Q: What does PET-MAD-S 1.6 (machine-learned potential) give for ZrTaNb4N6 (P3m1, #156) (-0.75% (0001) biaxial strain)?
A: The strain energy Es is 2.365 meV per atom and the mean biaxial stress (tension positive) is -4.740 GPa.

Q: What does PBE give for t-HfO2 (+0.75% (001) biaxial strain) (remark: without LO-TO splitting)?
A: The highest optical phonon frequency at Γ is 646 cm⁻¹.
As measured, unstrained HfO2 (monoclinic, P21/c) has a highest zone-centre phonon of 774 cm⁻¹ (highest Raman-active mode, Raman spectroscopy).

Q: What does PBE0@PBE give for SiZrO4 (I-4m2, #119) (-2.4% (001) biaxial strain)?
A: The calculated band gap is 5.82 eV.
In the lab, unstrained SiZrO4 (phase not stated) shows a band gap of 6.5 eV (approximate).

Task: estimate the PBE result for Co3Pd2Ni2 (R3m, #160) (+0.8% (0001) biaxial strain).
Answer: net magnetization 1.04 Bohr magnetons per atom